Computed values

Task: estimate the r²SCAN+rVV10 result for orthorhombic SiS2(010) deposited on cubic SrN2O6(100).
Answer: work of separation 0.154 J/m², smallest cross-interface atomic separation 3.14 angstrom and interface dipole (ID) -0.0753 eV

Q: What does r²SCAN+rVV10 give for pyrite CoS2(100) deposited on face-centered cubic Al(100)?
A: The work of separation is 1.30 J/m², the smallest cross-interface atomic separation is 2.30 angstrom and the contact potential difference Φ(CoS2) − Φ(Al) is 0.611 eV.

Task: estimate the r²SCAN+rVV10 result for rhombohedral ScBO3(10-11) deposited on rhombohedral Al2O3(01-12).
Answer: work of separation 1.60 J/m², smallest cross-interface atomic separation 1.87 angstrom and interface dipole (ID) -0.263 eV

Task: estimate the r²SCAN+rVV10 result for cubic ZrIr3(100) deposited on cubic TiIr3(100), fit 2.
Answer: work of separation 7.46 J/m², smallest cross-interface atomic separation 2.69 angstrom and contact potential difference Φ(ZrIr3) − Φ(TiIr3) 0.0409 eV

Q: What does r²SCAN+rVV10 give for face-centered cubic Pt(111) deposited on hexagonal Mg(0001)?
A: The work of separation is 3.85 J/m², the smallest cross-interface atomic separation is 2.48 angstrom and the contact potential difference Φ(Pt) − Φ(Mg) is 1.98 eV.

Task: estimate the r²SCAN+rVV10 result for hexagonal Cr2AlC(0001) deposited on high-temperature BaSiO3(001) (remark: this method failed a lab check: work of separation).
Answer: work of separation 0.829 J/m²

Task: estimate the r²SCAN+rVV10 result for hexagonal LaGa2(10-11) deposited on body-centered cubic W(110), fit 3.
Answer: work of separation 3.16 J/m², smallest cross-interface atomic separation 2.51 angstrom and contact potential difference Φ(LaGa2) − Φ(W) -1.24 eV

Q: What does r²SCAN+rVV10 give for F-43m InP(110) on Pm-3m LaAlO3(110)?
A: The work of separation is 0.682 J/m², the smallest cross-interface atomic separation is 1.69 angstrom and the interface dipole (ID) is 0.934 eV.

Task: estimate the r²SCAN+rVV10 result for trigonal CaO2H2(0001) deposited on cubic GaN(110).
Answer: work of separation 1.12 J/m², smallest cross-interface atomic separation 1.59 angstrom and interface dipole (ID) -3.40 eV

Task: estimate the r²SCAN+rVV10 result for scheelite ZrGeO4(001) deposited on orthorhombic ScAlO3(100).
Answer: work of separation 1.56 J/m², smallest cross-interface atomic separation 1.92 angstrom and interface dipole (ID) 0.140 eV

Task: estimate the r²SCAN+rVV10 result for cubic FeRh(100) deposited on cubic NaBr(100) (remark: this method failed a lab check: work of separation).
Answer: work of separation 0.725 J/m²

Task: estimate the r²SCAN+rVV10 result for cubic AuZn(110) deposited on face-centered cubic Rh(110).
Answer: work of separation 3.81 J/m², smallest cross-interface atomic separation 2.61 angstrom and contact potential difference Φ(AuZn) − Φ(Rh) 0.424 eV